Calculated properties

an O vacancy near the interface of amorphous La2O3 on amorphous SiO2, 3.1 Å into the amorphous La2O3 from interface 1; r2SCAN (remark: one site in one model; shallow levels aren't counted; a lower structure may be missing); stable charge with the Fermi level at the VBM of amorphous La2O3 2 e; stable charge with the Fermi level at the CBM of amorphous La2O3 -1 e